DFT results

| formula | symmetry | method | calculated band gap [eV] |
|---|---|---|---|
| CsKCd2BiSb | P3m1 | HSE06 | 0.00 |
| C14 YbOs2 | - | r2SCAN | 0.00 |
| Ca2Cu3Ge5 | Ibam | r2SCAN | 0.00 |
| CsRb2MgF5 | Immm | HSE06 | 7.84 |